Computed values

PBEsol, with HSE06's band energies gives zinc-blende silicon carbide a holes' density-of-states mass on HSE06's bands of 2.82 mₑ and a weighted electron mobility, the mobility times the density-of-states mass to the power 3/2 of 1300 cm²/(V s).